compound & theory & remark & result \\
\hline
amorphous SiC:H (22 at.% Si, 40 at.% C and 38 at.% H, density 1.772 g/cm³) & r²SCAN+rVV10 & a learned potential made the glass; this method failed its lab check; its conductivities tend to be low & κ$_{AF}$ at 600 K 0.710 W m-1 K-1 \\
amorphous HfSiO$_{4}$ & r²SCAN+rVV10 & a learned potential made the glass; this method failed its lab check; its conductivities tend to be low & κ$_{AF}$ at 600 K 0.703 W m-1 K-1 \\
amorphous SiN$_{1.222}$ (density 2.805 g/cm³) & r²SCAN+rVV10 & a learned potential made the glass; this method failed its lab check; its conductivities tend to be low & κ$_{AF}$ at 100 K 0.520 W m-1 K-1; κ$_{AF}$ at 150 K 0.844 W m-1 K-1; κ$_{AF}$ at 200 K 1.09 W m-1 K-1; κ$_{AF}$ at 250 K 1.28 W m-1 K-1; κ$_{AF}$ at 400 K 1.59 W m-1 K-1; κ$_{AF}$ at 500 K 1.70 W m-1 K-1 \\
amorphous Al–Ta–O (17.1 at.% Al, 16.4 at.% Ta and 66.6 at.% O) & r²SCAN+rVV10 & a learned potential made the glass; this method failed its lab check; its conductivities tend to be low & κ$_{AF}$ at 100 K 0.346 W m-1 K-1; κ$_{AF}$ at 150 K 0.494 W m-1 K-1; κ$_{AF}$ at 200 K 0.606 W m-1 K-1; κ$_{AF}$ at 250 K 0.691 W m-1 K-1; κ$_{AF}$ at 400 K 0.841 W m-1 K-1; κ$_{AF}$ at 500 K 0.892 W m-1 K-1 \\
amorphous Ga38In34Zn28 oxide & r²SCAN+rVV10 & a learned potential made the glass; this method failed its lab check; its conductivities tend to be low & κ$_{AF}$ at 100 K 0.442 W m-1 K-1; κ$_{AF}$ at 150 K 0.567 W m-1 K-1; κ$_{AF}$ at 200 K 0.649 W m-1 K-1; κ$_{AF}$ at 250 K 0.706 W m-1 K-1; κ$_{AF}$ at 400 K 0.792 W m-1 K-1; κ$_{AF}$ at 500 K 0.818 W m-1 K-1 \\
amorphous Si–Ba–O–N (35.3 at.% Si, 5.3 at.% Ba, 26.8 at.% O and 32.7 at.% N) & r²SCAN+rVV10 & a learned potential made the glass; this method failed its lab check; its conductivities tend to be low & κ$_{AF}$ at 100 K 0.359 W m-1 K-1; κ$_{AF}$ at 150 K 0.555 W m-1 K-1; κ$_{AF}$ at 200 K 0.702 W m-1 K-1; κ$_{AF}$ at 250 K 0.812 W m-1 K-1; κ$_{AF}$ at 400 K 1.01 W m-1 K-1; κ$_{AF}$ at 500 K 1.08 W m-1 K-1 \\
amorphous Si72Zn28 oxide & r²SCAN+rVV10 & a learned potential made the glass; this method failed its lab check; its conductivities tend to be low & κ$_{AF}$ at 100 K 0.405 W m-1 K-1; κ$_{AF}$ at 150 K 0.543 W m-1 K-1; κ$_{AF}$ at 200 K 0.638 W m-1 K-1; κ$_{AF}$ at 250 K 0.706 W m-1 K-1; κ$_{AF}$ at 400 K 0.828 W m-1 K-1; κ$_{AF}$ at 500 K 0.873 W m-1 K-1 \\
amorphous Ge22S78 & r²SCAN+rVV10 & a learned potential made the glass; this method failed its lab check; its conductivities tend to be low & κ$_{AF}$ at 600 K 0.172 W m-1 K-1 \\
amorphous GeAsS (atomic ratio Ge:As:S = 29:34:37) & r²SCAN+rVV10 & a learned potential made the glass; this method failed its lab check; its conductivities tend to be low & κ$_{AF}$ at 100 K 0.164 W m-1 K-1; κ$_{AF}$ at 150 K 0.180 W m-1 K-1; κ$_{AF}$ at 200 K 0.187 W m-1 K-1; κ$_{AF}$ at 250 K 0.191 W m-1 K-1; κ$_{AF}$ at 400 K 0.196 W m-1 K-1; κ$_{AF}$ at 500 K 0.198 W m-1 K-1 \\
amorphous Hf–La–O (30.5 at.% Hf, 3.4 at.% La and 66.1 at.% O) & r²SCAN+rVV10 & a learned potential made the glass; this method failed its lab check; its conductivities tend to be low & κ$_{AF}$ at 100 K 0.417 W m-1 K-1; κ$_{AF}$ at 150 K 0.571 W m-1 K-1; κ$_{AF}$ at 200 K 0.687 W m-1 K-1; κ$_{AF}$ at 250 K 0.771 W m-1 K-1; κ$_{AF}$ at 400 K 0.905 W m-1 K-1; κ$_{AF}$ at 500 K 0.946 W m-1 K-1 \\
amorphous Hf–Zr–O–N (30.8 at.% Hf, 7.7 at.% Zr, 30.8 at.% O and 30.8 at.% N) & r²SCAN+rVV10 & a learned potential made the glass; this method failed its lab check; its conductivities tend to be low & κ$_{AF}$ at 600 K 0.978 W m-1 K-1 \\
amorphous Al–Si–O–N (26.1 at.% Al, 14.1 at.% Si, 44.9 at.% O and 15 at.% N) & r²SCAN+rVV10 & a learned potential made the glass; this method failed its lab check; its conductivities tend to be low & κ$_{AF}$ at 600 K 1.63 W m-1 K-1 \\
amorphous AsTeSe (atomic ratio As:Te:Se = 29:33:38) & r²SCAN+rVV10 & a learned potential made the glass; this method failed its lab check; its conductivities tend to be low & κ$_{AF}$ at 100 K 0.127 W m-1 K-1; κ$_{AF}$ at 150 K 0.132 W m-1 K-1; κ$_{AF}$ at 200 K 0.134 W m-1 K-1; κ$_{AF}$ at 250 K 0.135 W m-1 K-1; κ$_{AF}$ at 400 K 0.136 W m-1 K-1; κ$_{AF}$ at 500 K 0.136 W m-1 K-1 \\
amorphous GaGeSe (atomic ratio Ga:Ge:Se = 11:31:58) & r²SCAN+rVV10 & a learned potential made the glass; this method failed its lab check; its conductivities tend to be low & κ$_{AF}$ at 600 K 0.197 W m-1 K-1 \\
amorphous SiAsSe (atomic ratio Si:As:Se = 11:6:83) & r²SCAN+rVV10 & a learned potential made the glass; this method failed its lab check; its conductivities tend to be low & κ$_{AF}$ at 600 K 0.131 W m-1 K-1 \\
amorphous GeTeS (atomic ratio Ge:Te:S = 24:26:50) & r²SCAN+rVV10 & a learned potential made the glass; this method failed its lab check; its conductivities tend to be low & κ$_{AF}$ at 100 K 0.124 W m-1 K-1; κ$_{AF}$ at 150 K 0.135 W m-1 K-1; κ$_{AF}$ at 200 K 0.141 W m-1 K-1; κ$_{AF}$ at 250 K 0.144 W m-1 K-1; κ$_{AF}$ at 400 K 0.149 W m-1 K-1; κ$_{AF}$ at 500 K 0.150 W m-1 K-1 \\
amorphous Pb–Al–Bi–Te–O (10 at.% Pb, 6.6 at.% Al, 4.6 at.% Bi, 17.3 at.% Te and 61.5 at.% O) & r²SCAN+rVV10 & a learned potential made the glass; this method failed its lab check; its conductivities tend to be low & κ$_{AF}$ at 100 K 0.245 W m-1 K-1; κ$_{AF}$ at 150 K 0.310 W m-1 K-1; κ$_{AF}$ at 200 K 0.354 W m-1 K-1; κ$_{AF}$ at 250 K 0.385 W m-1 K-1; κ$_{AF}$ at 400 K 0.435 W m-1 K-1; κ$_{AF}$ at 500 K 0.451 W m-1 K-1 \\
amorphous SiB$_{2}$C$_{2.263}$ (density 2.527 g/cm³) & r²SCAN+rVV10 & a learned potential made the glass; this method failed its lab check; its conductivities tend to be low & κ$_{AF}$ at 600 K 1.93 W m-1 K-1 \\
amorphous Ag25Sb14Ge9Te52 & r²SCAN+rVV10 & a learned potential made the glass; this method failed its lab check; its conductivities tend to be low & κ$_{AF}$ at 600 K 0.174 W m-1 K-1 \\
amorphous GeSeS (atomic ratio Ge:Se:S = 14:36:50) & r²SCAN+rVV10 & a learned potential made the glass; this method failed its lab check; its conductivities tend to be low & κ$_{AF}$ at 600 K 0.136 W m-1 K-1 \\
amorphous SiN$_{1.174}$ (density 2.994 g/cm³) & r²SCAN+rVV10 & a learned potential made the glass; this method failed its lab check; its conductivities tend to be low & κ$_{AF}$ at 100 K 0.527 W m-1 K-1; κ$_{AF}$ at 150 K 0.861 W m-1 K-1; κ$_{AF}$ at 200 K 1.12 W m-1 K-1; κ$_{AF}$ at 250 K 1.30 W m-1 K-1; κ$_{AF}$ at 400 K 1.63 W m-1 K-1; κ$_{AF}$ at 500 K 1.74 W m-1 K-1 \\
amorphous Zn66In29Si5 oxide & r²SCAN+rVV10 & a learned potential made the glass; this method failed its lab check; its conductivities tend to be low & κ$_{AF}$ at 600 K 0.809 W m-1 K-1 \\
amorphous Nb–Ta–O (14.6 at.% Nb, 14 at.% Ta and 71.4 at.% O) & r²SCAN+rVV10 & a learned potential made the glass; this method failed its lab check; its conductivities tend to be low & κ$_{AF}$ at 600 K 0.808 W m-1 K-1 \\
amorphous Zn–Ga–Sn–O (23.3 at.% Zn, 17.1 at.% Ga, 3.5 at.% Sn and 56 at.% O) & r²SCAN+rVV10 & a learned potential made the glass; this method failed its lab check; its conductivities tend to be low & κ$_{AF}$ at 100 K 0.471 W m-1 K-1; κ$_{AF}$ at 150 K 0.612 W m-1 K-1; κ$_{AF}$ at 200 K 0.704 W m-1 K-1; κ$_{AF}$ at 250 K 0.767 W m-1 K-1; κ$_{AF}$ at 400 K 0.863 W m-1 K-1; κ$_{AF}$ at 500 K 0.892 W m-1 K-1 \\
amorphous Ge–Zr–Nb–Si–O (14.2 at.% Ge, 10 at.% Zr, 5.8 at.% Nb, 2.3 at.% Si and 67.6 at.% O) & r²SCAN+rVV10 & a learned potential made the glass; this method failed its lab check; its conductivities tend to be low & κ$_{AF}$ at 600 K 0.868 W m-1 K-1 \\
amorphous Ta54Zr46 oxide & r²SCAN+rVV10 & a learned potential made the glass; this method failed its lab check; its conductivities tend to be low & κ$_{AF}$ at 600 K 1.02 W m-1 K-1 \\
amorphous Ag25Te66Se9 & r²SCAN+rVV10 & a learned potential made the glass; this method failed its lab check; its conductivities tend to be low & κ$_{AF}$ at 100 K 0.174 W m-1 K-1; κ$_{AF}$ at 150 K 0.181 W m-1 K-1; κ$_{AF}$ at 200 K 0.184 W m-1 K-1; κ$_{AF}$ at 250 K 0.185 W m-1 K-1; κ$_{AF}$ at 400 K 0.187 W m-1 K-1; κ$_{AF}$ at 500 K 0.187 W m-1 K-1 \\
amorphous Zr–Si–O–N (23.9 at.% Zr, 11.8 at.% Si, 50.2 at.% O and 14.1 at.% N) & r²SCAN+rVV10 & a learned potential made the glass; this method failed its lab check; its conductivities tend to be low & κ$_{AF}$ at 100 K 0.436 W m-1 K-1; κ$_{AF}$ at 150 K 0.615 W m-1 K-1; κ$_{AF}$ at 200 K 0.743 W m-1 K-1; κ$_{AF}$ at 250 K 0.835 W m-1 K-1; κ$_{AF}$ at 400 K 0.987 W m-1 K-1; κ$_{AF}$ at 500 K 1.04 W m-1 K-1 \\
amorphous Al–Bi–O (20 at.% Al, 20 at.% Bi and 60 at.% O) & r²SCAN+rVV10 & a learned potential made the glass; this method failed its lab check; its conductivities tend to be low & κ$_{AF}$ at 600 K 0.699 W m-1 K-1 \\
amorphous Ta58Pb42 oxide & r²SCAN+rVV10 & a learned potential made the glass; this method failed its lab check; its conductivities tend to be low & κ$_{AF}$ at 600 K 0.572 W m-1 K-1 \\
amorphous Si–La–Al–O–N (21.1 at.% Si, 13.6 at.% La, 3 at.% Al, 53 at.% O and 9.4 at.% N) & r²SCAN+rVV10 & a learned potential made the glass; this method failed its lab check; its conductivities tend to be low & κ$_{AF}$ at 600 K 0.808 W m-1 K-1 \\
amorphous BCN (atomic ratio B:C:N = 29:65:6, density 2.743 g/cm³) & r²SCAN+rVV10 & a learned potential made the glass; this method failed its lab check; its conductivities tend to be low & κ$_{AF}$ at 600 K 2.96 W m-1 K-1 \\